crystal  case  functional  remark  bond length averaged over the stretching bonds [Å]
(10-10) surface of α-quartz SiO2 bearing 7.6 vicinal silanols per nm²  band of the symmetric C-H stretch of CH3 bonded to Si (3 modes per cell) at the reacting site after the step O-H* + SiMe3(NMe2) → O-SiMe3* + HNMe2, cell area 1.3 nm²  HSE06-D3(BJ)  the product may have lower forms  1.093